Computed values

| crystal | space group | system | theory | remark | result | expt. |
|---|---|---|---|---|---|---|
| C4H12F4O2Se2Sn2 | P-1 | - | HSE06+D3 | - | longest distance from O to its first shell of neighbours 1.712 Å | - |
| Br2C4F6Te | C2/c, no. 15 | - | rVV10 | doubtful | hole mass (harmonic mean over directions) 2.305 m_e | - |
| Bi2GeO5 | Cmc21 | +1.5% biaxial strain in the (001) plane | HSE06 | - | calculated band gap 3.82 eV | Bi2GeO5 (orthorhombic, Cmc21): optical gap 3.35 eV (powder, nanostructure, from absorption edge near 370 nm, nanosheet microflowers, UV-vis diffuse reflectance) |
| KAt | P63/mmc | - | PET-MAD-S 1.6 (machine-learned potential) | - | volume 62.0 Å³ per atom | - |
| Sc5Co4Pd | P4/mmm | -2% biaxial strain in the (001) plane | PBEsol | - | volume 14.7 Å³ per atom | - |
| K2Hg2STeSe | Cm | - | MACE-MPA-0 (machine-learned potential) | - | volume 33.9 Å³ per atom | - |
| AlGa2In3P3Sb3 | P31c, no. 159 | - | HSE06 | - | formation energy -0.29 eV per atom | - |
| Cu2CaSiS3Se | Cm | - | MACE-MPA-0 (machine-learned potential) | without LO-TO splitting | highest zone-center phonon 485 cm⁻¹ | - |
| Ag3Ba2NiSi2 | P3m1, no. 156 | - | HSEsol+SOC | - | density of states within about 0.2 eV of the Fermi level 0.315 states/eV per atom | - |
| Co5IrNi | Cmmm, no. 65 | (100)-plane biaxial strain: +2% | r2SCAN | doubtful | energy relative to the unstrained cell 6.829 meV/atom; mean in-plane stress, positive in tension 4.598 GPa | - |
| stannite copper manganese tin sulfide | I-42m, no. 121 | - | PBEsol | - | lattice constant a 5.418 Å; lattice constant c 10.69 Å; density 4.542 g/cm³; mean distance to the nearest neighbour 2.306 Å | a = 5.548 Å (tetragonal), density 4.343 g/cm³ (tetragonal, X-ray density) |
| Ag3AsK3Sb | R3m, no. 160 | pressure: 1.5 GPa | HSE06 | - | volume 28.6 Å³ per atom | - |